Simulation summary

HSE06 hybrid DFT predicts that a vacancy of O next to a vacancy of Sn in rutile SnO2 (P42/mnm) (charge -1, spin 1/2, about C1 symmetry, nucleus: Sn with 6 O at 1.93 to 2.13 Å, 2.09 Å from the atom with the most spin) (remark: the isotropic part lacks core polarization) has a principal ¹¹⁹Sn hyperfine value (smallest in size) of 153 MHz, a principal ¹¹⁹Sn hyperfine value (middle in size) of 154 MHz and a principal ¹¹⁹Sn hyperfine value (largest in size) of 172 MHz.